Q: What does Boltzmann equation in r2SCAN, with Al's mass set to 87.6 give for monoclinic AlNbO₄ (C2/m) (temperature: 300, mass of: Al, mass: 87.6)?
A: The mean lattice thermal conductivity at 300 K by the Boltzmann equation in r2SCAN, with one element's mass changed is 14.36 W/(m K), the lattice thermal conductivity in its best direction at 300 K by the Boltzmann equation in r2SCAN, with one element's mass changed is 16.57 W/(m K), the lattice thermal conductivity in its worst direction at 300 K by the Boltzmann equation in r2SCAN, with one element's mass changed is 12.37 W/(m K), the ratio of the best direction's lattice thermal conductivity to the worst's at 300 K by the Boltzmann equation in r2SCAN, with one element's mass changed is 1.34, the mean lattice thermal conductivity with one isotope of each element at 300 K by the Boltzmann equation in r2SCAN, with one element's mass changed is 14.37 W/(m K) and the mean width of the phonons, as a share of their frequency, at 300 K by the Boltzmann equation in r2SCAN, with one element's mass changed is 1.37 %.

Task: estimate the Boltzmann equation in r2SCAN+rVV10, with Be's mass set to 112.4 result for Cu₂BeSiTe₄ (I4̄2m) (temperature: 300, grain: 20, mass of: Be, mass: 112.4).
Answer: mean lattice thermal conductivity at 300 K by the Boltzmann equation in r2SCAN, with one element's mass changed 10.01 W/(m K), lattice thermal conductivity in its best direction at 300 K by the Boltzmann equation in r2SCAN, with one element's mass changed 10.49 W/(m K), lattice thermal conductivity in its worst direction at 300 K by the Boltzmann equation in r2SCAN, with one element's mass changed 9.05 W/(m K), ratio of the best direction's lattice thermal conductivity to the worst's at 300 K by the Boltzmann equation in r2SCAN, with one element's mass changed 1.16, mean lattice thermal conductivity with one isotope of each element at 300 K by the Boltzmann equation in r2SCAN, with one element's mass changed 10.24 W/(m K) and mean width of the phonons, as a share of their frequency, at 300 K by the Boltzmann equation in r2SCAN, with one element's mass changed 0.92 %

Q: What does Boltzmann equation in r2SCAN+rVV10, with Cu's mass set to 200 give for CuPt₂Se₄ (P2/m) (temperature: 300, mass of: Cu, mass: 200.0) (remark: without scattering by electrons)?
A: The mean lattice thermal conductivity at 300 K by the Boltzmann equation in r2SCAN, with one element's mass changed is 5.14 W/(m K), the lattice thermal conductivity in its best direction at 300 K by the Boltzmann equation in r2SCAN, with one element's mass changed is 5.45 W/(m K), the lattice thermal conductivity in its worst direction at 300 K by the Boltzmann equation in r2SCAN, with one element's mass changed is 4.51 W/(m K), the ratio of the best direction's lattice thermal conductivity to the worst's at 300 K by the Boltzmann equation in r2SCAN, with one element's mass changed is 1.21, the mean lattice thermal conductivity with one isotope of each element at 300 K by the Boltzmann equation in r2SCAN, with one element's mass changed is 5.22 W/(m K) and the lattice thermal conductivity along a at 300 K by the Boltzmann equation in r2SCAN, with one element's mass changed is 5.31 W/(m K).

Q: What does Boltzmann equation in r2SCAN+rVV10, with Ag's mass set to 63.5 give for AgInSiTe₄ (I4̄) (temperature: 300, mass of: Ag, mass: 63.5)?
A: The mean lattice thermal conductivity at 300 K by the Boltzmann equation in r2SCAN, with one element's mass changed is 2.14 W/(m K), the lattice thermal conductivity in its best direction at 300 K by the Boltzmann equation in r2SCAN, with one element's mass changed is 2.65 W/(m K), the lattice thermal conductivity in its worst direction at 300 K by the Boltzmann equation in r2SCAN, with one element's mass changed is 1.88 W/(m K), the ratio of the best direction's lattice thermal conductivity to the worst's at 300 K by the Boltzmann equation in r2SCAN, with one element's mass changed is 1.40, the mean lattice thermal conductivity with one isotope of each element at 300 K by the Boltzmann equation in r2SCAN, with one element's mass changed is 2.16 W/(m K) and the mean width of the phonons, as a share of their frequency, at 300 K by the Boltzmann equation in r2SCAN, with one element's mass changed is 1.74 %.

Task: estimate the Boltzmann equation in r2SCAN, with Sc's mass set to 88.9 result for half-Heusler ScPtSb (F-43m) (temperature: 300, mass of: Sc, mass: 88.9).
Answer: mean lattice thermal conductivity at 300 K by the Boltzmann equation in r2SCAN, with one element's mass changed 12.46 W/(m K), lattice thermal conductivity in its best direction at 300 K by the Boltzmann equation in r2SCAN, with one element's mass changed 12.46 W/(m K), lattice thermal conductivity in its worst direction at 300 K by the Boltzmann equation in r2SCAN, with one element's mass changed 12.46 W/(m K), ratio of the best direction's lattice thermal conductivity to the worst's at 300 K by the Boltzmann equation in r2SCAN, with one element's mass changed 1.00, mean lattice thermal conductivity with one isotope of each element at 300 K by the Boltzmann equation in r2SCAN, with one element's mass changed 12.58 W/(m K) and mean width of the phonons, as a share of their frequency, at 300 K by the Boltzmann equation in r2SCAN, with one element's mass changed 0.41 %

Task: estimate the Boltzmann equation in r2SCAN, with In's mass set to 24.3 result for wolframite InTaO₄ (P2/c) (temperature: 300, grain: 20, mass of: In, mass: 24.3).
Answer: mean lattice thermal conductivity at 300 K by the Boltzmann equation in r2SCAN, with one element's mass changed 12.80 W/(m K), lattice thermal conductivity in its best direction at 300 K by the Boltzmann equation in r2SCAN, with one element's mass changed 16.59 W/(m K), lattice thermal conductivity in its worst direction at 300 K by the Boltzmann equation in r2SCAN, with one element's mass changed 9.66 W/(m K), ratio of the best direction's lattice thermal conductivity to the worst's at 300 K by the Boltzmann equation in r2SCAN, with one element's mass changed 1.72, mean lattice thermal conductivity with one isotope of each element at 300 K by the Boltzmann equation in r2SCAN, with one element's mass changed 12.81 W/(m K) and mean width of the phonons, as a share of their frequency, at 300 K by the Boltzmann equation in r2SCAN, with one element's mass changed 1.40 %

Q: What does Boltzmann equation in r2SCAN, with Sn's mass set to 300 give for Sn₅W₈O₂₂ (P6₃/m) (temperature: 300, mass of: Sn, mass: 300.0)?
A: The mean lattice thermal conductivity at 300 K by the Boltzmann equation in r2SCAN, with one element's mass changed is 2.58 W/(m K), the lattice thermal conductivity in its best direction at 300 K by the Boltzmann equation in r2SCAN, with one element's mass changed is 2.67 W/(m K), the lattice thermal conductivity in its worst direction at 300 K by the Boltzmann equation in r2SCAN, with one element's mass changed is 2.39 W/(m K), the ratio of the best direction's lattice thermal conductivity to the worst's at 300 K by the Boltzmann equation in r2SCAN, with one element's mass changed is 1.12, the mean lattice thermal conductivity with one isotope of each element at 300 K by the Boltzmann equation in r2SCAN, with one element's mass changed is 2.66 W/(m K) and the mean width of the phonons, as a share of their frequency, at 300 K by the Boltzmann equation in r2SCAN, with one element's mass changed is 1.79 %.

Q: What does Boltzmann equation in r2SCAN, with Sr's mass set to 24.3 give for SrZn₂BeO₄ (I4̄2m) (temperature: 300, grain: 20, mass of: Sr, mass: 24.3)?
A: The mean lattice thermal conductivity at 300 K by the Boltzmann equation in r2SCAN, with one element's mass changed is 7.91 W/(m K), the lattice thermal conductivity in its best direction at 300 K by the Boltzmann equation in r2SCAN, with one element's mass changed is 8.93 W/(m K), the lattice thermal conductivity in its worst direction at 300 K by the Boltzmann equation in r2SCAN, with one element's mass changed is 5.88 W/(m K), the ratio of the best direction's lattice thermal conductivity to the worst's at 300 K by the Boltzmann equation in r2SCAN, with one element's mass changed is 1.52, the mean lattice thermal conductivity with one isotope of each element at 300 K by the Boltzmann equation in r2SCAN, with one element's mass changed is 8.06 W/(m K) and the mean width of the phonons, as a share of their frequency, at 300 K by the Boltzmann equation in r2SCAN, with one element's mass changed is 2.06 %.

Q: What does Boltzmann equation in r2SCAN+D4, with S's mass set to 79 give for GaS (R3m) (temperature: 300, mass of: S, mass: 79.0)?
A: The mean lattice thermal conductivity at 300 K by the Boltzmann equation in r2SCAN, with one element's mass changed is 24.31 W/(m K), the lattice thermal conductivity in its best direction at 300 K by the Boltzmann equation in r2SCAN, with one element's mass changed is 35.53 W/(m K), the lattice thermal conductivity in its worst direction at 300 K by the Boltzmann equation in r2SCAN, with one element's mass changed is 1.87 W/(m K), the ratio of the best direction's lattice thermal conductivity to the worst's at 300 K by the Boltzmann equation in r2SCAN, with one element's mass changed is 19.00, the mean lattice thermal conductivity with one isotope of each element at 300 K by the Boltzmann equation in r2SCAN, with one element's mass changed is 25.34 W/(m K) and the mean width of the phonons, as a share of their frequency, at 300 K by the Boltzmann equation in r2SCAN, with one element's mass changed is 0.58 %.

Task: estimate the Boltzmann equation in r2SCAN, with Th's mass set to 118.7 result for ThNiSn (F-43m) (temperature: 300, mass of: Th, mass: 118.7).
Answer: mean lattice thermal conductivity at 300 K by the Boltzmann equation in r2SCAN, with one element's mass changed 8.08 W/(m K), lattice thermal conductivity in its best direction at 300 K by the Boltzmann equation in r2SCAN, with one element's mass changed 8.08 W/(m K), lattice thermal conductivity in its worst direction at 300 K by the Boltzmann equation in r2SCAN, with one element's mass changed 8.08 W/(m K), ratio of the best direction's lattice thermal conductivity to the worst's at 300 K by the Boltzmann equation in r2SCAN, with one element's mass changed 1.00, mean lattice thermal conductivity with one isotope of each element at 300 K by the Boltzmann equation in r2SCAN, with one element's mass changed 8.38 W/(m K) and mean width of the phonons, as a share of their frequency, at 300 K by the Boltzmann equation in r2SCAN, with one element's mass changed 0.86 %

Q: What does Boltzmann equation in r2SCAN, with In's mass set to 45 give for ScInS₃ (I4₁/amd) (temperature: 300, grain: 50, mass of: In, mass: 45.0)?
A: The mean lattice thermal conductivity at 300 K by the Boltzmann equation in r2SCAN, with one element's mass changed is 4.35 W/(m K), the lattice thermal conductivity in its best direction at 300 K by the Boltzmann equation in r2SCAN, with one element's mass changed is 4.52 W/(m K), the lattice thermal conductivity in its worst direction at 300 K by the Boltzmann equation in r2SCAN, with one element's mass changed is 4.00 W/(m K), the ratio of the best direction's lattice thermal conductivity to the worst's at 300 K by the Boltzmann equation in r2SCAN, with one element's mass changed is 1.13, the mean lattice thermal conductivity with one isotope of each element at 300 K by the Boltzmann equation in r2SCAN, with one element's mass changed is 4.36 W/(m K) and the mean width of the phonons, as a share of their frequency, at 300 K by the Boltzmann equation in r2SCAN, with one element's mass changed is 1.96 %.

Task: estimate the Boltzmann equation in r2SCAN, with Ge's mass set to 28.1 result for GaGeO3 (P-31m) (temperature: 300, mass of: Ge, mass: 28.1).
Answer: mean lattice thermal conductivity at 300 K by the Boltzmann equation in r2SCAN, with one element's mass changed 27.38 W/(m K), lattice thermal conductivity in its best direction at 300 K by the Boltzmann equation in r2SCAN, with one element's mass changed 30.06 W/(m K), lattice thermal conductivity in its worst direction at 300 K by the Boltzmann equation in r2SCAN, with one element's mass changed 22.02 W/(m K), ratio of the best direction's lattice thermal conductivity to the worst's at 300 K by the Boltzmann equation in r2SCAN, with one element's mass changed 1.37, mean lattice thermal conductivity with one isotope of each element at 300 K by the Boltzmann equation in r2SCAN, with one element's mass changed 27.70 W/(m K) and mean width of the phonons, as a share of their frequency, at 300 K by the Boltzmann equation in r2SCAN, with one element's mass changed 1.14 %

Q: What does Boltzmann equation in r2SCAN, with Mg's mass set to 65.4 give for chalcopyrite MgSiAs₂ (temperature: 300, mass of: Mg, mass: 65.4)?
A: The mean lattice thermal conductivity at 300 K by the Boltzmann equation in r2SCAN, with one element's mass changed is 13.20 W/(m K), the lattice thermal conductivity in its best direction at 300 K by the Boltzmann equation in r2SCAN, with one element's mass changed is 13.60 W/(m K), the lattice thermal conductivity in its worst direction at 300 K by the Boltzmann equation in r2SCAN, with one element's mass changed is 12.40 W/(m K), the ratio of the best direction's lattice thermal conductivity to the worst's at 300 K by the Boltzmann equation in r2SCAN, with one element's mass changed is 1.10, the mean lattice thermal conductivity with one isotope of each element at 300 K by the Boltzmann equation in r2SCAN, with one element's mass changed is 13.58 W/(m K) and the mean width of the phonons, as a share of their frequency, at 300 K by the Boltzmann equation in r2SCAN, with one element's mass changed is 0.64 %.

Task: estimate the Boltzmann equation in r2SCAN, with Be's mass set to 65 result for chalcopyrite BeSiAs2 (I-42d) (temperature: 300, grain: 50, mass of: Be, mass: 65.0).
Answer: mean lattice thermal conductivity at 300 K by the Boltzmann equation in r2SCAN, with one element's mass changed 44.81 W/(m K), lattice thermal conductivity in its best direction at 300 K by the Boltzmann equation in r2SCAN, with one element's mass changed 45.53 W/(m K), lattice thermal conductivity in its worst direction at 300 K by the Boltzmann equation in r2SCAN, with one element's mass changed 43.35 W/(m K), ratio of the best direction's lattice thermal conductivity to the worst's at 300 K by the Boltzmann equation in r2SCAN, with one element's mass changed 1.05, mean lattice thermal conductivity with one isotope of each element at 300 K by the Boltzmann equation in r2SCAN, with one element's mass changed 44.97 W/(m K) and mean width of the phonons, as a share of their frequency, at 300 K by the Boltzmann equation in r2SCAN, with one element's mass changed 0.32 %

Task: estimate the Boltzmann equation in r2SCAN, with Se's mass set to 32 result for rock-salt MgSe (Fm3̄m) (temperature: 300, mass of: Se, mass: 32.0).
Answer: mean lattice thermal conductivity at 300 K by the Boltzmann equation in r2SCAN, with one element's mass changed 10.93 W/(m K), lattice thermal conductivity in its best direction at 300 K by the Boltzmann equation in r2SCAN, with one element's mass changed 10.93 W/(m K), lattice thermal conductivity in its worst direction at 300 K by the Boltzmann equation in r2SCAN, with one element's mass changed 10.93 W/(m K), ratio of the best direction's lattice thermal conductivity to the worst's at 300 K by the Boltzmann equation in r2SCAN, with one element's mass changed 1.00, mean lattice thermal conductivity with one isotope of each element at 300 K by the Boltzmann equation in r2SCAN, with one element's mass changed 11.42 W/(m K) and mean width of the phonons, as a share of their frequency, at 300 K by the Boltzmann equation in r2SCAN, with one element's mass changed 1.93 %

Q: What does Boltzmann equation in r2SCAN+rVV10, with Cd's mass set to 200.6 give for MgCdSeS (P3m1) (temperature: 300, mass of: Cd, mass: 200.6)?
A: The mean lattice thermal conductivity at 300 K by the Boltzmann equation in r2SCAN, with one element's mass changed is 7.81 W/(m K), the lattice thermal conductivity in its best direction at 300 K by the Boltzmann equation in r2SCAN, with one element's mass changed is 8.84 W/(m K), the lattice thermal conductivity in its worst direction at 300 K by the Boltzmann equation in r2SCAN, with one element's mass changed is 5.77 W/(m K), the ratio of the best direction's lattice thermal conductivity to the worst's at 300 K by the Boltzmann equation in r2SCAN, with one element's mass changed is 1.53, the mean lattice thermal conductivity with one isotope of each element at 300 K by the Boltzmann equation in r2SCAN, with one element's mass changed is 8.10 W/(m K) and the mean width of the phonons, as a share of their frequency, at 300 K by the Boltzmann equation in r2SCAN, with one element's mass changed is 1.66 %.